{"compound": "H interstitial near the amorphous Al2O3/bixbyite In2O3(001) interface", "system": "2.1 Å into the amorphous Al2O3 from interface 1, bonded to 1 O at charge +1, bonded to 1 Al at charge -1", "method": "hybrid DFT (HSE06)", "remark": "one site in one model; one charge is only metastable; this method missed its lab check", "ε(+1/-1) relative to the valence band maximum of bixbyite In2O3 [eV]": 4.23, "transition level below conduction band of bixbyite In2O3 (+1/-1) [eV]": -1.63, "ε(+1/-1) − E_VBM, a-Al2O3 [eV]": 4.32, "thermodynamic transition level (+1/-1), energy below the conduction band minimum of amorphous Al2O3 [eV]": 1.12}